Task: estimate the HISS result for a regular oxygen atom near the interface of amorphous Al$_2$O$_3$ on SnO(001) (3.8 Å into the amorphous Al2O3 from interface 2, total charge +1, reaction: O-H → H on another O, sought towards the channel's middle) (remark: one path at one site in one model; an end point may not be fully relaxed; not checked against measurements).
Answer: activation energy of the forward reaction 1.02 eV

Task: estimate the LC-ωPBE result for a near-interface Ge dangling bond backed by three Ge, GeO$_2$ on Ge(001) (0.9 Å into the Ge from interface 1, total charge 0, reaction: among the atoms of Ge• + NH3, a step that breaks Ge-Ge and N-H and forms Ge-H and Ge-N) (remark: one path at one site in one model; a more direct path may be much lower; an end point may not be fully relaxed; may include a change elsewhere in the stack; more than one step, with one saddle converged; not checked against measurements).
Answer: activation energy of the forward reaction 2.18 eV

Q: What does HISS give for V_N near the interface of coherently strained Al$_{0.25}$Ga$_{0.75}$N on GaN(0001) (6.0 Å into the Al0.25Ga0.75N from interface 1, the Ga face, (0001), of GaN against Al0.25Ga0.75N, total charge +2, reaction: H in the N vacancy → the vacancy + H on a nearby anion) (remark: one path at one site in one model; not checked against measurements)?
A: The activation energy of the forward reaction is 2.52 eV, the activation energy for the reverse reaction, E$_a$,r is 0.98 eV and the reaction energy, ΔE is 1.54 eV.

Task: estimate the HISS result for an O₂Si≡Si• centre near the SiO$_2$/Si(001) interface, model 2 (0.9 Å into the amorphous SiO2 from interface 1, total charge 0, reaction: Si-F → bare Si + F in a nearby bond) (remark: one path at one site in one model; a route with other bond changes is lower; not checked against measurements).
Answer: activation energy of the forward reaction 3.28 eV

Q: What does HISS give for O vacancy near the amorphous La$_2$O$_3$/amorphous HfO$_2$ interface (5.7 Å into the amorphous La2O3 from interface 1, total charge +1, reaction: H in the O vacancy → the vacancy + H on a nearby anion) (remark: one path at one site in one model; not checked against measurements)?
A: The activation energy of the forward reaction is 2.44 eV, the activation energy for the reverse reaction, E$_a$,r is 0.53 eV and the reaction energy, ΔE is 1.92 eV.

Task: estimate the RPBE result for an As DB (backed by 2 Ga) near the Al$_2$O$_3$/GaAs(001) interface (As-terminated GaAs) (0.7 Å into the GaAs from interface 1, the upper As-terminated (001) face of GaAs against Al2O3, total charge 0, reaction: As-H + H′2 → As-H′ + HH′) (remark: one path at one site in one model; an end point may not be fully relaxed; more than one step, with one saddle converged; not checked against measurements).
Answer: activation energy of the forward reaction 0.74 eV

Q: What does r2SCAN give for a regular Hf–O bond near the HfO$_2$/In-terminated InAs(001) interface (3.2 Å into the amorphous HfO2 from interface 1, the upper cation-terminated (001) face of InAs against HfO2, total charge 0, reaction: among the atoms of Hf-O + H2, a step that breaks In-O, In-O, O-Hf, O-Hf, Hf-O and H-H and forms In-O, In-H, O-Hf, O-H, O-Hf, Hf-O and Hf-O) (remark: one path at one site in one model; a more direct path may be much lower; not checked against measurements)?
A: The activation energy of the forward reaction is 0.80 eV and the activation energy for the reverse reaction, E$_a$,r is 0.46 eV.

Task: estimate the HISS result for an O vacancy near the interface of SiO2 on the polar faces of 4H-SiC (5.6 Å into the amorphous SiO2 from interface 2, the C face, (000-1), of 4H-SiC against SiO2, total charge 0, reaction: Si-Si + H2O → Si-OH + H-Si) (remark: one path at one site in one model; an end point may not be fully relaxed; not checked against measurements).
Answer: activation energy of the forward reaction 1.96 eV, activation energy for the reverse reaction, E$_a$,r 3.31 eV and reaction energy, ΔE -1.35 eV

Task: estimate the HSE06 result for a Si dangling bond (backed by three Si, a centre of the Pb family) near the interface of Si$_{0.75}$Ge$_{0.25}$(110)/SiO$_2$ interface with Si$_{0.75}$Ge$_{0.25}$ pseudomorphically strained to Si (0.7 Å into the Si0.75Ge0.25 from interface 2, total charge 0, reaction: Si-H → H in one of that atom's back bonds) (remark: one path at one site in one model; this method missed its lab check).
Answer: activation energy of the forward reaction 1.99 eV

Q: What does HSE06 give for a pristine Si-O bond near the interface of HfO$_2$/SiO$_2$ on Si-lattice-strained Si$_{0.75}$Ge$_{0.25}$(001) (0.5 Å into the amorphous SiO2 from interface 1, the upper (001) face of Si0.75Ge0.25 against SiO2, total charge 0, reaction: Si-O + HCl → Si-Cl + H-O) (remark: one path at one site in one model; an end point may not be fully relaxed; not checked against measurements)?
A: The activation energy of the forward reaction is 0.66 eV, the activation energy for the reverse reaction, E$_a$,r is 0.66 eV and the reaction energy, ΔE is 0.00 eV.

Task: estimate the HSE06 result for a silicon dangling bond back-bonded to three oxygen atoms near the interface of SiO$_2$ with Si$_{0.5}$Ge$_{0.5}$(001) coherently strained to Si (3.6 Å into the amorphous SiO2 from interface 2, total charge 0, reaction: Si-Cl + H2O → Si-OH + HCl) (remark: one path at one site in one model; the reactants have a lower arrangement; not checked against measurements).
Answer: activation energy of the forward reaction 1.10 eV and reaction energy, ΔE -0.24 eV

Q: What does HSE06+D3(BJ) give for an O vacancy near the interface of amorphous SiO$_2$ on monolayer MoS$_2$ (8.0 Å into the amorphous SiO2 from interface 1, total charge 0, reaction: Si-Si + H2 → Si-H + H-Si) (remark: one path at one site in one model; may include a change elsewhere in the stack; not checked against measurements)?
A: The activation energy of the forward reaction is 2.13 eV, the activation energy for the reverse reaction, E$_a$,r is 3.11 eV and the reaction energy, ΔE is -0.98 eV.

Task: estimate the HISS result for an O vacancy near the interface of monoclinic HfO2(001) on amorphous SiO2 (1.7 Å into the monoclinic HfO2 from interface 2, total charge +1, reaction: H in the O vacancy → the vacancy + H on a nearby anion) (remark: one path at one site in one model; not checked against measurements).
Answer: activation energy of the forward reaction 2.93 eV, activation energy for the reverse reaction, E$_a$,r 0.97 eV and reaction energy, ΔE 1.96 eV

Task: estimate the HSE06 result for O vacancy near the amorphous Hf$_{0.5}$Zr$_{0.5}$O$_2$/amorphous SiO$_2$ interface (5.6 Å into the amorphous Hf0.5Zr0.5O2 from interface 1, total charge +1, reaction: H in the O vacancy → the vacancy + H on a nearby anion) (remark: one path at one site in one model; an end point may not be fully relaxed; may include a change elsewhere in the stack; not checked against measurements).
Answer: activation energy of the forward reaction 2.58 eV, activation energy for the reverse reaction, E$_a$,r 0.48 eV and reaction energy, ΔE 2.10 eV

Task: estimate the HISS result for a regular O atom near the interface of Al2O3 on cation-terminated In0.5Ga0.5As(001) (0.6 Å into the amorphous Al2O3 from interface 1, the upper cation-terminated (001) face of In0.5Ga0.5As against Al2O3, total charge +1, reaction: H in a bond of the channel → H on the interface's O) (remark: one path at one site in one model; the bonds that change differ from those named; not checked against measurements).
Answer: activation energy of the forward reaction 0.07 eV, activation energy for the reverse reaction, E$_a$,r 1.05 eV and reaction energy, ΔE -0.98 eV

Q: What does HSE06 give for a Si dangling bond (two Si and one O back bonds) near the interface of Al-doped HfO$_2$/SiO$_2$/Si(001) (0.4 Å into the Si from interface 4, the lower (001) face of Si against SiO2, total charge 0, reaction: Si• + H2 → Si-H + H) (remark: one path at one site in one model; the released atom ends up bonded, not free; an end point may not be fully relaxed; the path dips below its start; the reactants have a lower arrangement; this method missed its lab check)?
A: The activation energy of the forward reaction is 0.77 eV and the reaction energy, ΔE is -0.17 eV.

Task: estimate the r2SCAN result for Si dangling bond back-bonded to two Si and one O near the HfO$_2$/Si(001) interface (0.6 Å into the Si from interface 2, the lower (001) face of Si against HfO2, total charge 0, reaction: Si-H + H2O → Si-OH + H2) (remark: one path at one site in one model; not checked against measurements).
Answer: activation energy of the forward reaction 1.67 eV, activation energy for the reverse reaction, E$_a$,r 2.54 eV and reaction energy, ΔE -0.86 eV

Task: estimate the r2SCAN+rVV10 result for an O vacancy near the interface of SiO$_2$ on polar GaN surfaces (1.1 Å into the amorphous SiO2 from interface 2, the N face, (000-1), of GaN against SiO2, total charge 0, reaction: Si-Si + a free H atom → Si• + H-Si, or a bridge of H) (remark: one path at one site in one model; not checked against measurements).
Answer: activation energy of the forward reaction 0.47 eV, activation energy for the reverse reaction, E$_a$,r 1.65 eV and reaction energy, ΔE -1.18 eV

Q: What does RPBE give for a near-interface Ge dangling bond backed by three Ge, HfO$_2$ on Ge(001) (0.7 Å into the Ge from interface 2, the lower (001) face of Ge against HfO2, total charge 0, reaction: Ge-H + HF → Ge-F + H2) (remark: one path at one site in one model; an end point may not be fully relaxed; more than one step, with one saddle converged; the path dips below its start; HSE06 and r2SCAN have different tops; not checked against measurements)?
A: The activation energy of the forward reaction is 1.51 eV.

Q: What does HISS give for Si dangling bond back-bonded to two Si and one O near the Al$_2$O$_3$/Si(001) interface (0.6 Å into the Si from interface 2, the lower (001) face of Si against Al2O3, total charge 0, reaction: Si• + HF → Si-F + H) (remark: one path at one site in one model; the released atom ends up bonded, not free; an end point may not be fully relaxed; more than one step, with one saddle converged; the path dips below its start; not checked against measurements)?
A: The activation energy of the forward reaction is 1.26 eV.

Q: What does r2SCAN give for O vacancy near the amorphous Al$_2$O$_3$/amorphous SiO$_2$ interface (0.9 Å into the amorphous SiO2 from interface 1, total charge 0, reaction: Si-Si + H2O → Si-OH + H-Si) (remark: one path at one site in one model; an end point may not be fully relaxed; more than one step, with one saddle converged; not checked against measurements)?
A: The activation energy of the forward reaction is 1.94 eV.